When rhombohedral GaPtBa2O6 (space group R-3m) is calculated with r2SCAN, the E_f is -2.00 eV per atom.

When Rb3Mg2PaO6 (space group C2/m) is calculated with r2SCAN, the E_f is -2.62 eV per atom.

We ran r2SCAN on monoclinic MgSc3N (space group Cm) and found that its E_f is -0.84 eV per atom.

When Sr4La2Sb3O2 (space group I4/mmm) is calculated with r²SCAN+rVV10, the E_f is -1.98 eV per atom.